First-principles data

According to ωB97M-V/SMD//B3LYP-D4 with 12 explicit outer waters, the acid ionization [NbO(H₃SiO₄)(OH)₂(H₂O)₂](aq) ⇌ H⁺(aq) + [NbO(H₃SiO₄)(OH)₃(H₂O)]⁻(aq) (ligand, in any protonation state: silicate) (remark: this method missed its lab check; the method's mean absolute error on like measurements is 1.6 log units) has a pKa at 25 °C of 6.7 and a standard Gibbs energy of reaction at 25 °C of 38.4 kJ/mol. At the LAK + defect scattering theory level, substitutional Ge on the Ta site in hexagonal TaSi₂ (No. 180) (remark: not checked against measurements) shows a residual resistivity in the dilute limit (averaged over directions) of 64.0 μΩ cm per at.%. According to optB88-vdW//rev-vdW-DF2, SiH₃OCH(CH₂N(CH₃)₂)(CH₃)_ad → SiH₂OCH(CH₂N(CH₃)₂)(CH₃)_ad + H_ad on NiSi₂(111) (Si termination) (remark: not checked against measurements) has a reaction energy (each species adsorbed separately) of -0.84 eV. At the harmonic transition-state theory on optB88-vdW//rev-vdW-DF2 level, the reaction CuH* + H* → Cu* + H2* on Al-terminated θ-CuAl2(001) (remark: the same calculation in rev-vdW-DF2 missed its lab check on barriers; the surface itself rearranges; the saddle is only one stage's, and another may be higher; DFT didn't follow the whole path) shows a log10 of the backward rate constant in s⁻¹ (300 °C, per site at unit coverages) of 7.1. At the rev-vdW-DF2 level, Ni(CH3C(O)CC(CH3)O)(acac) adsorbed on Al/Ni-terminated NiAl(110) (acac: acetylacetonate) shows a net Bader charge on the adsorbate of -2.12 e, a work function change on adsorption (one adsorbate per 1.64 nm²) of -1.04 eV and a highest harmonic wavenumber of the adsorbate of 3099 cm-1. According to DFT-r2SCAN, the jump of one solute Ti atom into a neighboring W vacancy in W (Im-3m) (2.74 Å jump with fractional vector 0.5, 0.5, 0.5) (remark: not checked against measurements) has an energy barrier of 1.39 eV. At the ωB97M-V//ωB97X-D3(BJ) level, gaseous Sb(NMe2)2 (name: bis(dimethylamido)antimony) shows a change in the cation's energy on relaxing from the neutral's geometry of -0.45 eV and a change in the anion's energy on relaxing from the neutral's geometry of -0.45 eV. According to LAK on r2SCAN geometries, 4H-SiC:In (P63mc, [In] = 3.0×10²¹ cm⁻³, 6.25% of C sites) (r2SCAN cell dimensions of the dopant-free crystal, periodic neutral dopants, h site 4-fold coordinated by Si, local point group 3m, spin-orbit effects excluded) (remark: not checked against measurements; another form is close in energy, and other methods may prefer it) has a calculated mean energy of the lowest majority-spin In p level in the gap (above the valence band edge) of 2.08 eV, a calculated bottom of the lowest majority-spin In p level in the gap (above the valence band edge) of 1.41 eV, a calculated top of the lowest majority-spin In p level in the gap (above the valence band edge) of 2.72 eV, a filling of the lowest majority-spin In p level in the gap of 87 % and a share on In of the lowest majority-spin In p level in the gap of 33 %. At the HSE06-D3(BJ)//r2SCAN+rVV10 level, the reaction Mo(NMe2)4 → Mo(NMe2)3* + NMe2* (with further changes of bonds; Mo(NMe2)4 = tetrakis(dimethylamido)molybdenum) on hydroxylated m-ZrO₂(-111) surface (4.5 bridging OH/nm²) (in-plane cell area 1.33 nm²) (remark: r2SCAN+rVV10 missed its lab check on barriers; a lower path may exist; includes a rearrangement of the surface; its electronic state is in doubt) shows an activation barrier (from the adsorbed state) of 1.40 eV. At the r2SCAN+rVV10 level, wurtzite-type Al₀.₆₇Sc₀.₃₃N with yttrium substituted on 8.33% of the cation sites ((0001) film, equibiaxial strain +2%, one SQS realization, cell contents Al₂₈Sc₁₆Y₄N₄₈) (remark: not checked against measurements) shows a lattice constant a of 3.393 Å and a lattice constant c of 4.874 Å. At the DFT-r2SCAN level, Zn-V co-doped wurtzite AlN with 16.7% Zn and 8.33% V on the cation sites (stress-free, Al₃₆Zn₈V₄N₄₈ SQS supercell, one configuration) (remark: the same calculation in r2SCAN+rVV10 missed its lab check; the gap is narrow, which makes responses unsure) shows an optical permittivity perpendicular to c of 5.20 and an optical permittivity along c of 5.56. At the harmonic transition-state theory on r2SCAN+rVV10//rev-vdW-DF2 level, the reaction Ta(N(CH3)2)(NH)* → Ta(HN(CH3)2)N* on N-terminated ε-TaN(10-11) (remark: the same calculation in rev-vdW-DF2 missed its lab check on barriers) shows a log10 of the forward rate constant in s⁻¹ (200 °C) of -3.9, a log10 of the forward rate constant in s⁻¹ (300 °C) of -0.8, a log10 of the forward rate constant in s⁻¹ (400 °C) of 1.5 and a log10 of the backward rate constant in s⁻¹ (300 °C) of 3.1. At the r2SCAN-D4//ωB97X-D3(BJ) level, the gas-phase dissociative ionization e⁻ + SiH2(py) → SiH2⁺ + pyridine + 2 e⁻ (py: pyridine) (remark: not checked against measurements) shows a thermochemical threshold energy at 0 K of 10.41 eV. At the rev-vdW-DF2 level, substitutional Zn at the Ti site 1.3 Å below the Al-terminated γ-TiAl(110) surface (planes indexed using the cell with four atoms) shows a height of Zn above the clean surface's top atoms of -0.92 Å, a displacement of Zn from the lattice site of 0.39 Å, a distance from Zn to the nearest Al of 2.67 Å, a distance from Zn to the nearest Ti of 2.79 Å, a Bader charge of Zn of -0.75 e and a largest displacement of a host atom of 0.12 Å. At the HSE06 (partly with r2SCAN force constants) + T-matrix and Boltzmann transport level, substitutional Y on the Si site in 3C-SiC (defects of charge -1 at 1×10²⁰ cm⁻³, 300 K, single-mode relaxation time approximation, no scattering by free electrons or holes) (remark: the same calculation in r2SCAN missed its lab check on dopants that give free carriers; the defect's scattering is probably a little low; may not be converged in the phonon mesh; from a small supercell, whose images affect the defect strongly) shows a phonon frequency (below which 50% of the heat is carried) of 2.4 THz and a phonon mean free path (below which 50% of the heat is carried) of 920 nm. At the HSE06 on r2SCAN geometries level, an O atom (bonded to 3 In at 2.07 to 2.14 Å) in In-Ga-O in the amorphous phase (In:Ga at. ratio 3:1) (no defects, quench #3) (remark: such values missed their lab check; a learned potential made the glass) shows a quadrupole coupling C_Q of ¹⁷O of 4.48 MHz. According to LAK on r2SCAN geometries, an O atom (bonded to 2 Ga and 1 Zn; 3.45 Å from the defect) at an O vacancy (charge +2; the missing O was bonded to 1 Ga and 2 Zn; nearest metals Zn at 2.4 Å, Zn at 2.6 Å, Ga at 2.8 Å, Ga at 3.4 Å and Ga at 3.4 Å) in In-Ga-Zn oxide (amorphous, 1:3:2 metal atomic ratio) (remark: such values missed their lab check; a learned potential made the glass) has a quadrupole coupling C_Q of ¹⁷O of 5.99 MHz. According to DFT-r2SCAN, cleavage through a sheet of As on Al sites in the (111) plane of cubic Al (No. 225) (3.63 As atoms/nm² (1 per 4 primitive surface cells), charge-neutral supercell, cleaved between atomic layers 2.30 Å apart) (remark: not checked against measurements) has a change in the rigid work of separation per As atom (from the pure crystal's) of -0.58 eV, a peak traction (in rigid separation) of 10.7 GPa and a relative change in the peak traction (from the pure crystal's) of -21.1 %. According to r2SCAN+rVV10, the reaction O-H* + Hf(NMe2)4 → O-Hf(NMe2)3* + HNMe2 (Hf(NMe2)4 = tetrakis(dimethylamido)hafnium) at a full inhibitor layer of acetic acid (bound by AcOH + OH* → C2H3O2* + H2O; 3.4 per nm²) on amorphous WO3 with 4.1 OH per nm² (a model of tungsten's native oxide) (1.46 nm² cell) (remark: not checked against measurements; may be too low, as electrons probably enter the slab's coarsely sampled conduction band; one patch of a glass that a learned potential made) has a reaction energy (from the separated reactants to the adsorbed products) of -2.07 eV and a reaction energy (from the separated reactants to the separated products) of -1.82 eV. At the harmonic transition-state theory on rev-vdW-DF2 level, the reaction AlH2(EtCp)* → AlH2* + (EtCp)* on Al/Co-terminated CoAl(110) (remark: this method missed its lab check on barriers; the saddle has no imaginary mode on a rigid slab) shows a log10 of the forward rate constant in s⁻¹ (200 °C) of 6.7, a log10 of the forward rate constant in s⁻¹ (300 °C) of 7.8, a log10 of the forward rate constant in s⁻¹ (400 °C) of 8.7, a log10 of the backward rate constant in s⁻¹ (300 °C, per site at unit coverages) of 7.6 and a log10 of the reaction probability per collision from the gas (300 °C) of 0.0. At the DFT-r2SCAN level, the asymmetric 43.2° grain boundary (5 -8 4)/(-10 -2 1) (Σ35) in fluorite PtAl2 (remark: not checked against measurements; may depend on the cell's size) shows a grain boundary energy of 0.89 J/m². According to r2SCAN+rVV10, OH-terminated amorphous Al₂O₃ (restructured, HCl uptake of 3.6 molecules nm⁻²) (1.11 nm² slab cell) (remark: a rebuilt layer, which a real surface needn't reach; one patch of a glass that a learned potential made) has a highest occupied level of the slab's upper half (relative to vacuum) of -8.04 eV and a lowest unoccupied level of the slab's upper half (relative to vacuum) of -2.57 eV. At the scalar-relativistic LDA level, a single gas-phase pair of neutral H and Fe atoms (lowest-energy electronic solution found, vs. two non-interacting atoms) (remark: not checked against measurements) shows an interaction energy (0.05 Å apart) of 5223.4 eV, an interaction energy (0.07 Å apart) of 3308.4 eV, an interaction energy (0.1 Å apart) of 1960.0 eV, an interaction energy (0.125 Å apart) of 1383.7 eV, an interaction energy (0.15 Å apart) of 1027.2 eV and an interaction energy (0.2 Å apart) of 617.0 eV. According to B3LYP-D4/C-PCM with 12 explicit outer waters, [Cu(CHN₄)(H₂O)₂] dissolved in water (T-shaped, singlet, ligand bound by 1 ring N; ligand, in any protonation state: tetrazolate) has a mean bond length from Cu to the ligand's ring N of 1.918 Å, a mean bond length from Cu to water of 2.107 Å, a number of hydrogen bonds donated to the outer waters of 4 and a number of hydrogen bonds accepted from the outer waters of 6. According to ωB97X-D3(BJ), the formation of RuCl₃ and HCl from RuCl₄ and a free H atom via gas-phase abstraction (remark: a ground state's spin is unsure) has an activation entropy at 298 K and 1 bar (from separated reactants, doublet path) of -87.0 J/(mol K) and a zero-point contribution to the activation enthalpy (from separated reactants, doublet path) of 16.3 kJ/mol. According to HSE06 on r2SCAN geometries, an O atom (bonded to 2 In and 1 Ga; to 2 In, 1 Ga and 1 Zn without the defect; 2.80 Å from the defect) at an O vacancy holding two H (charge 0; as two H on metals; the missing O was bonded to 3 In and 1 Ga; nearest metals Ga at 1.9 Å, In at 2.3 Å, In at 2.6 Å, In at 2.6 Å and Ga at 3.3 Å) in In-Ga-Zn oxide (amorphous, 2:1:2 metal atomic ratio) (remark: such values missed their lab check; a learned potential made the glass) has a quadrupole coupling C_Q of ¹⁷O of 3.59 MHz. According to PBE0-D3(BJ)//ωB97X-D3(BJ), the gas-phase dissociative ionization e⁻ + OMCTS → C8H23O4Si4⁺ (SMILES [CH2][Si]1(C)O[Si](C)(C)O[Si](C)(C)O[Si](C)(C)O1) (rearranged) + H + 2 e⁻ (parent molecule: octamethylcyclotetrasiloxane) (remark: not checked against measurements) has a thermochemical threshold energy at 0 K of 9.40 eV. According to DFT-r2SCAN, substitutional Fe on the Ge site in zinc-blende Ge₀.₅Si₀.₅ (No. 216) (ordered structure, charge state -1, 1 unpaired electron) (remark: rough, as its electronic state depends on the k-points) has a displacement of Fe from the lattice site of 0.07 Å. At the r2SCAN+rVV10 level, TiO₂ with a rutile-type crystal structure ((100) film strained 25% of the way to the lattice of SnO2, space group Pnn2, the ideal rutile cell's axes) (remark: this method missed its lab check; functionals disagree on how polar it is; the cell is polar, so this may be a frozen ferroelectric's response; r2SCAN+rVV10 missed a lab check of how strain shifts anatase's soft mode; undoped rutile TiO2 comes out much too soft) shows a soft-mode frequency along a of 113 cm-1, a soft-mode frequency along b of 94 cm-1, a soft-mode frequency along c of 103 cm-1, a soft-mode share of the ionic permittivity along a of 0.99, a soft-mode share of the ionic permittivity along b of 0.99 and a soft-mode share of the ionic permittivity along c of 1. At the r2SCAN + T-matrix and Boltzmann transport level, substitutional Si on the Ga site in alpha-Ga₂O₃ (No. 167) (defect charge +1, conc. 1E20 cm-3, w/o free-carrier scattering, directional avg.) (remark: this method missed its lab check on dopants that give free carriers; the defect's scattering is probably a little low) shows a lattice thermal conductivity at 200 K of 25.5 W/(m K), a lattice thermal conductivity at 400 K of 11.2 W/(m K) and a lattice thermal conductivity at 600 K of 7.33 W/(m K). At the optB88-vdW//rev-vdW-DF2 level, the dissociation step Mo(HI)(NH)I₂(ad) → Mo(NH)I₂(ad) + HI(ad) on β-Mo₂N(001) with mixed Mo/N termination (remark: this method puts whole depositions too far uphill; a bond is so stretched that an adsorbate may be little more than its pieces; the program warned about an electronic state) shows a reaction energy (each species adsorbed separately) of -0.22 eV. At the PW6B95-D3(BJ)//ωB97X-D3(BJ) level, the entrance-channel complex for gas-phase formation of Nb(SiH₂Cl)(CH₃)₃Cl from Nb(CH₃)₃Cl₂ and SiH₂ by insertion (singlet spin state) (remark: not checked against measurements) shows an enthalpy at 298 K relative to the separated reactants of -106.8 kJ/mol.